Simulation summary

compound, symmetry, theory, energy of mixing from GaAl3P3Sb and GaAl3As3Sb in the R3m structure [meV/atom], hole mass (harmonic mean over directions) [m_e], highest zone-centre vibration of the computed cell [cm⁻¹]
GaAl3As2PSb, Cm, DFT (LDA), 2.394, 0.215, 393.6